formula  symmetry  case  experiment  theory  remark  result
monoclinic HgGe₂Bi₂  P2₁/m  -  -  r²SCAN+rVV10  -  net magnetization 0.0 μB/atom
tetragonal copper platinum oxide (CuPtO₂)  I4₁22  -  -  r²SCAN+U  -  largest atomic magnetic moment 0.64 μB; magnetization 0.00 T; E(lowest non-FM order) − E(FM) -13 meV per magnetic atom
orthorhombic calcium boride (Ca₇B₂)  Pmc2₁  -  -  r2SCAN  the magnetic order is undecided  net magnetization 0.0 μB/atom
Ca2(BO3)F  Pnma  -  -  derived from diffusion Monte Carlo on cohesion (with LDA's fixed nodes) and from the RPA on formation and cohesion (on r²SCAN's orbitals)  -  amount by which the random phase approximation underestimates the cohesive energy 0.32 eV atom⁻¹
orthorhombic Cu₂SiS₃  Imm2  -  Cu2SiS3 (hexagonal (wurtzite), P63mc): density 3.81 g/cm³ (experimental, not X-ray)  r2SCAN  -  mass density 3.99 g/cm³; energy relative to the most stable decomposition products 17 meV atom⁻¹; atomization energy per atom 4.09 eV atom⁻¹
double perovskite Ba₂MnWO₆  -  -  -  r²SCAN+U  -  G-modulus 68 GPa; Young's modulus E 175 GPa
hexagonal Sc-Mn-Al-Bi compound Sc₂MnAlBi  P6₃/mmc  -  -  r²SCAN+rVV10  -  ΔEf -0.5 eV atom⁻¹
orthorhombic Nb-Mo-Sn compound Nb₁₂MoSn₃  Pmmm  (102) surface plane  -  r2SCAN  -  work function φ 3.9 eV